* Co3Cr4(PO4)6 (#2), temp. 300 K: r2SCAN+U 50% thermal conductivity accumulation frequency at 100 nm grain size 81 1/cm, 90% thermal conductivity accumulation frequency at 100 nm grain size 249 1/cm
* TiV2O4 (#227), temp. 300 K: r2SCAN+U 50% thermal conductivity accumulation frequency at 100 nm grain size 130 1/cm, 90% thermal conductivity accumulation frequency at 100 nm grain size 274 1/cm
* La6UO12 (R-3), at 600 K: r2SCAN meta-GGA 50% thermal conductivity accumulation frequency at 100 nm grain size 56 1/cm, 90% thermal conductivity accumulation frequency at 100 nm grain size 162 1/cm
* Ho(TeO3)Cl (#62), temp. 300 K: r2SCAN meta-GGA 50% thermal conductivity accumulation frequency at 100 nm grain size 43 1/cm, 90% thermal conductivity accumulation frequency at 100 nm grain size 182 1/cm
* VFe4AlSi2 (R-3m), at 300 K: r2SCAN meta-GGA 50% thermal conductivity accumulation frequency at 100 nm grain size 212 1/cm, 90% thermal conductivity accumulation frequency at 100 nm grain size 314 1/cm
* MgZnGe2O6 (C2/c), at 600 K: r2SCAN meta-GGA 50% thermal conductivity accumulation frequency at 100 nm grain size 75 1/cm, 90% thermal conductivity accumulation frequency at 100 nm grain size 307 1/cm
* ZnBeS2 (P3m1), at 600 K: r2SCAN meta-GGA 50% thermal conductivity accumulation frequency at 100 nm grain size 104 1/cm, 90% thermal conductivity accumulation frequency at 100 nm grain size 230 1/cm
* Zn2Sn2SbAs3 (#5), temp. 300 K: r2SCAN+rVV10 50% thermal conductivity accumulation frequency at 100 nm grain size 52 1/cm, 90% thermal conductivity accumulation frequency at 100 nm grain size 113 1/cm
* Ba2TaWO6 (#225), temp. 600 K: r2SCAN+U 50% thermal conductivity accumulation frequency at 100 nm grain size 111 1/cm, 90% thermal conductivity accumulation frequency at 100 nm grain size 322 1/cm
* chalcopyrite silver gallium selenide, temp. 300 K: r2SCAN+rVV10 50% thermal conductivity accumulation frequency at 100 nm grain size 39 1/cm, 90% thermal conductivity accumulation frequency at 100 nm grain size 110 1/cm
* Rb2TiP2 (#72), temp. 600 K: r2SCAN+rVV10 50% thermal conductivity accumulation frequency at 100 nm grain size 81 1/cm, 90% thermal conductivity accumulation frequency at 100 nm grain size 356 1/cm
* Sr3In2As4 (Pnnm), at 300 K: r2SCAN+rVV10 50% thermal conductivity accumulation frequency at 100 nm grain size 52 1/cm, 90% thermal conductivity accumulation frequency at 100 nm grain size 127 1/cm
* thulium oxyiodide (TmOI) (#129), temp. 300 K: r2SCAN+rVV10 50% thermal conductivity accumulation frequency at 100 nm grain size 74 1/cm, 90% thermal conductivity accumulation frequency at 100 nm grain size 432 1/cm
* Ga2TeSe2 (#9), temp. 600 K: r2SCAN+rVV10 50% thermal conductivity accumulation frequency at 100 nm grain size 34 1/cm, 90% thermal conductivity accumulation frequency at 100 nm grain size 87 1/cm
* GeSb2Se4 (R3m), at 300 K: r2SCAN+rVV10 50% thermal conductivity accumulation frequency at 100 nm grain size 52 1/cm, 90% thermal conductivity accumulation frequency at 100 nm grain size 107 1/cm
* RhAsP (#14), temp. 600 K: r2SCAN meta-GGA 50% thermal conductivity accumulation frequency at 100 nm grain size 109 1/cm, 90% thermal conductivity accumulation frequency at 100 nm grain size 179 1/cm